We ran r²SCAN on As substituting for Si at the coincidence interface of B20 CoSi(001) with Ti(0001) (one solute atom per 1.15 nm², matched at 6:15 surface cells, rotated by 0°, Ti strained by 3.4% and -0.5%) (remark: not checked against measurements; an idealized interface, with no sites tried inside the Ti; the partner has distorted; r2SCAN probably overstates its magnetism; a lower structure may exist; a lower, rearranged form isn't counted; may not be fully relaxed; the host has moments that may be an artifact; the interface was relaxed in a higher electronic state; the conductor would break within itself first) and found that its free-surface segregation energy from a substitutional site in bulk CoSi (negative if bound) (solute on the CoSi fracture surface) is -1.74 eV.